Computed values

r2SCAN+rVV10 run on MgPb₃S₂Se₂ (space group R3̄m, rhombohedral) (remark: doubtful: it includes the strain energy of another functional's geometry) finished: formation energy = -0.89 eV per atom
evGW0@r2SCAN run on CsKO8BrCl (space group R3m) finished: computed smallest direct gap = 8.671 eV, median energy of the optical transitions = 17.30 eV
HSEsol run on InNiF₆ (space group R3̄, rhombohedral), ferromagnetic (101̄1) planes stacked antiferromagnetically finished: largest spin moment on one atom = 0.830 μB
PET-MAD-S 1.6 (machine-learned potential) run on Li2RaGeSe4 (space group I-42m) finished: shear modulus (Hill average) = 15.51 GPa, Young's modulus (Hill average) = 41.19 GPa, elastic constant C11 = 57.59 GPa, elastic constant C12 = 30.81 GPa, elastic constant C13 = 32.44 GPa, elastic constant C33 = 52.93 GPa